First-principles data

Crystal & Space group & Functional & Elastic shear modulus [GPa] & Young's modulus (Y) [GPa] & measured \\
\hline
BiNiTe & Pmn21 & r2SCAN+rVV10 & 38 & 100 & - \\
cubic SiS$_{2}$ & Fd$\bar{3}$m & r2SCAN & 56 & 134 & - \\
MoSi2-type Hf2Cu & I4/mmm & r2SCAN & 60 & 156 & - \\
orthorhombic GdRhTe & Pnma & r2SCAN & 27 & 72 & - \\
hexagonal NaRhO$_{2}$ & P6$_{3}$/mmc & r2SCAN+rVV10 & 65 & 169 & - \\
tetragonal SrV$_{4}$O$_{9}$ & P4/n & r2SCAN+U & 40 & 96 & - \\
Na2Sr3I8 & C2/m & r2SCAN & 4 & 10 & - \\
monoclinic SiSeS & P2$_{1}$/c & r2SCAN+rVV10 & 9 & 24 & - \\
trigonal ScCrTeO$_{6}$ & P321 & r2SCAN & 91 & 233 & - \\
TbTiO3F & P21/c & r2SCAN & 73 & 189 & - \\
orthorhombic Fe$_{13}$Pt$_{3}$ & Amm2 & r2SCAN & 64 & 173 & - \\
Ti2SiAsTe2 & P-4m2 & r2SCAN+rVV10 & 35 & 87 & - \\
orthorhombic NdAgZn$_{2}$ & Pnma & r2SCAN & 27 & 73 & - \\
cubic BAs & F-43m & r2SCAN & 137 & 310 & shear modulus 128 GPa (cubic), Young's modulus 388 GPa (cubic, single crystal) \\
BaDy2NiO5 & Immm & r2SCAN+U & 77 & 198 & - \\
hexagonal Mg$_{2}$RhSi & P6$_{3}$/mmc & r2SCAN & 67 & 164 & - \\
tetragonal AgInSnSe$_{4}$ & I$\bar{4}$ & r2SCAN+rVV10 & 15 & 40 & - \\
monoclinic CoAs$_{2}$ & P2$_{1}$/c & r2SCAN & 105 & 252 & - \\
Heusler Pd$_{2}$TiIn & - & r2SCAN & 32 & 90 & - \\
KPt2S3 & R-3m & r2SCAN & 17 & 45 & - \\
tetragonal Sr$_{3}$SiO$_{5}$ & I4/mcm & r2SCAN & 56.8 & 142 & - \\
monoclinic Na$_{3}$GeTaSi$_{3}$O$_{12}$ & Cc & r2SCAN & 61 & 156 & - \\
BiSc3(BO3)4 & R32 & r2SCAN & 56 & 151 & - \\
orthorhombic La$_{3}$FeO$_{6}$ & Cmc2$_{1}$ & r2SCAN & 46 & 124 & - \\